First-principles data

| formula | symmetry | method | remark | magnetization M [Bohr magnetons per atom] |
|---|---|---|---|---|
| Fe3Al4 | I4/mmm, no. 139 | DFT (r2SCAN) | the magnetic order is undecided | 0.60 |
| AgSbTe | C2/m, no. 12 | r2SCAN+rVV10 | - | 0.00 |